| Compound | Symmetry | Case | Method | Remark | Result | experiment |
|---|---|---|---|---|---|---|
| MgHgO2 | R-3m | - | SevenNet-0 (machine-learned potential) | without LO-TO splitting | top zone-centre optical mode 716 cm^-1 | - |
| AuAgIn3Sn | Pmm2 | at p = 3 GPa | r²SCAN | - | maximum distance from Ag to its first-shell neighbors 2.837 Å; volumetric strain -4.108 % | - |
| NaGaSeTe | I2_12_12_1 | - | GGA-PBEsol | - | lowest ω_opt(Γ) (< 0 if imaginary) 34.41 cm^-1; average high-frequency dielectric constant 6.389; orientationally averaged refractive index in the long-wavelength limit 2.528 | - |
| Ru6ZnSi | P4/mmm | - | GGA-PBEsol | - | computed band gap 0.00 eV | - |
| CaMgScWO6 | Cm | - | r²SCAN | - | enthalpy of formation -2.94 eV per atom | - |
| Cd4MgSe2Te3 | Imm2 | - | r2SCAN+rVV10 | - | mean atomic volume 31.8 Å³/atom | - |
| GeS2 | I-42d | +3% biaxial strain in the (001) plane | HSE06 | - | lattice constant a 5.904 Å; c-axis lattice parameter 8.748 Å; D_calc 2.979 g/cm^3; mean nearest-neighbour (NN) spacing 2.228 Å; distance from germanium to the closest atom in its first coordination shell 2.228 Å; maximum distance from Ge to its first-shell neighbors 2.228 Å | unstrained GeS2 (II, I-42d): a = 5.48, c = 9.14 Å; unstrained GeS2 (orthorhombic, Fdd2): density = 3.01 g/cm³ |
| GaAl2P2As | I-4m2 | biaxially strained by +1.5% in the (001) plane | GFN1-xTB (tight binding) | - | strain energy 2.826 meV/atom; ⟨σ∥⟩ (tension positive) 1.367 GPa | - |
| Mg2CdZnO4 | P-4m2 | +2% biaxial strain in the (001) plane | MACE-MPA-0 (machine-learned potential) | - | strain energy 2.797 meV/atom; ⟨σ∥⟩ (tension positive) 1.636 GPa | - |
| Hg2Cd3S5 | R3m | in the unit cell of Hg2Zn3S5 | GGA-PBEsol | without LO-TO splitting | top zone-centre optical mode 365 cm^-1 | - |
| BaPdCdGa | R3m | +1% uniaxial strain along [0001] | PET-OMAD-S (machine-learned potential) | - | mean atomic volume 25.8 Å³/atom | - |
| Ge3STe5 | P3m1 | - | rVV10 | - | lowest ω_opt(Γ) (< 0 if imaginary) -64.08 cm^-1 | - |